Simulation summary

According to DFT-r2SCAN, ordered MgS0.5Se0.5 (space group P4/mmm) has a hole eff. mass (directional harmonic avg.) of 0.458 m0.
At the PET-OMat-S (machine-learned potential) level, Sr2PdWO6 (space group Fm-3m) shows an arithmetic mean of the Voigt and Reuss shear moduli of 51.09 GPa, an E_Hill of 135.2 GPa, a C11 of 238.4 GPa, a C12 of 71.83 GPa, a C44 of 36.44 GPa and a Hill-averaged Poisson ratio of 0.323.